DFT results

1. rhombohedral Mg₃O₆W [R-3], temperature: 300: r2SCAN+U r²SCAN+U Boltzmann transport lattice thermal conductivity κ_lat along [001] at room temperature 3.39 W m⁻¹ K⁻¹
2. Fe2GeO4 [Fd-3m]: r2SCAN+U (remark: without scattering by spins) r²SCAN+U Boltzmann transport lattice thermal conductivity κ_lat along [001] at room temperature 12.72 W m⁻¹ K⁻¹
3. PbZnVO4(OH) [P212121], temperature: 300: r2SCAN+U r²SCAN+U Boltzmann transport lattice thermal conductivity κ_lat along [001] at room temperature 1.14 W m⁻¹ K⁻¹
4. Ti2GeO6 [P42/mnm], temperature: 300: r2SCAN+U+rVV10 r²SCAN+U Boltzmann transport lattice thermal conductivity κ_lat along [001] at room temperature 11.03 W m⁻¹ K⁻¹, κL enhancement in the isotopically pure crystal at room temperature (r2SCAN+U+vdW) 1.48 %
5. α-anhydrous magnesium sulfate, temperature: 300: r2SCAN+U+rVV10 r²SCAN+U Boltzmann transport lattice thermal conductivity κ_lat along [001] at room temperature 8.58 W m⁻¹ K⁻¹
6. monoclinic Ge₂Te₃ [C2/m], temperature: 300: r2SCAN+U+rVV10 r²SCAN+U Boltzmann transport lattice thermal conductivity κ_lat along [001] at room temperature 0.34 W m⁻¹ K⁻¹, κL enhancement in the isotopically pure crystal at room temperature (r2SCAN+U+vdW) 1.5 %
7. karrooite (magnesium dititanate) [Cmcm], temperature: 300, grain: 50: r2SCAN+U r²SCAN+U Boltzmann transport lattice thermal conductivity κ_lat along [001] at room temperature 10.77 W m⁻¹ K⁻¹
8. rhombohedral calcium magnesium dioxide [R-3m], temperature: 300: r2SCAN+U r²SCAN+U Boltzmann transport lattice thermal conductivity κ_lat along [001] at room temperature 16.27 W m⁻¹ K⁻¹